DFT results

Formula & Symmetry & Case & Method & Remark & Electron effective mass m* [m_e] & measured \\
\hline
GdY$_3$Ga$_4$O$_{12}$ & Pm & - & HISS & - & 0.46 & - \\
Sc$_2$S$_3$ & Fddd & external pressure of 0.5 GPa & HSE06 & doubtful & 0.45 & - \\
Ta4Rh5P5 & I-4 & at 4 GPa & r2SCAN & - & 0.52 & - \\
SrSc$_2$O$_4$ & C2/m & - & r2SCAN & - & 1.86 & - \\
SrAsH & R3m & +1.5% biaxial strain in the (0001) plane, other dimensions held & PBEsol & - & 0.36 & - \\
Ga$_4$Al$_2$AsSb$_5$ & C2 & - & HSE06 & - & 0.07 & - \\
Si$_2$GeC$_3$ & Cm & +0.8% (100) biaxial strain & GFN1-xTB (tight binding) & - & 0.74 & - \\
Li9BiSb2 & Immm & -1.5% biaxial strain in the (001) plane & GLLB-SC & doubtful & 0.36 & - \\
C$_4$H$_9$N$_5$ & C2/c & -1% (001) biaxial strain & optB88-vdW & - & 5.49 & - \\
Ag$_2$SiS$_3$ & P2$_1$/c & +3% axial strain in the [010] direction & PBEsol & - & 0.23 & - \\
NaLaTi2O6 & P4/mmm & - & revTPSS & doubtful & 0.61 & - \\
C$_5$H$_{13}$Cl$_3$N$_2$Zn & P2$_1$ & - & rVV10 & - & 1.15 & - \\
LaLiCdAs$_2$ & P3m1 & +0.75% (0001) biaxial strain & r2SCAN & - & 0.61 & - \\
C$_{14}$H$_4$S$_{12}$ & P-1 & +3% axial strain in the [010] direction & r²SCAN+D3(BJ) & doubtful: the cells may differ in a second way, such as a distortion that only some of them made, so their differences needn't come from the stated change & 2.46 & - \\
C6H12N3OP & R3m & at 8 GPa & r2SCAN & - & 0.91 & - \\
KTlC$_2$O$_6$ & R-3 & - & mBEEF & doubtful & 1.08 & - \\
YScSe$_2$O$_6$F$_2$ & Pm & - & r2SCAN & - & 2.25 & - \\
PbI$_2$ & - & sheet, biaxial strain ε$_∥$ = -1% & WC & - & 0.25 & - \\
chalcopyrite AgAlTe$_2$ & - & biaxially strained by +3% in the (100) plane, cell otherwise fixed & PBEsol & - & 0.09 & - \\
Ge & P4$_3$2$_1$2 & -0.5% (001) biaxial strain & r2SCAN & - & 0.10 & unstrained Ge (Fd-3m): electron mass 1.64 m_e (heavy electrons (larger of two masses)) \\
ZnAl$_2$O$_4$ spinel & - & +0.5% axial strain in the [110] direction & PBEsol & - & 0.34 & - \\
O$_2$ClF & Cc & - & PBEsol+D3 & doubtful & 3.11 & - \\
Mg2ZrTiO6 & R3 & +1.2% biaxial strain in the (11-20) plane & PBEsol & doubtful & 3.49 & - \\
CaPb$_2$Te$_3$ & Immm & -1% axial strain in the [010] direction & PBEsol & - & 0.15 & - \\
SnFBr & P2$_1$/m & - & rVV10 & - & 0.29 & - \\
MgZn$_4$S$_2$Se$_3$ & R3m & - & r2SCAN & - & 0.17 & - \\
Sr$_4$CaS$_5$ & I4/mmm & - & LDA & doubtful & 0.39 & - \\
TlLaIn$_2$Cl$_6$ & R3 & - & HSE06 & - & 1.10 & - \\
AuAlGeSe$_4$ & I-4 & - & LDA & - & 0.10 & - \\
CsLuCl$_2$Br$_2$ & R3m & - & AM05 & doubtful & 1.66 & - \\
C8H18N2Se4 & C2/m & on the lattice of C8H18N2S4 & mBEEF & - & 1.52 & - \\
chalcopyrite CuAlS2 & I-42d & - & PBEsol & - & 0.20 & electron mass 0.12 m_e (single crystal, exciton reflectivity analysis) \\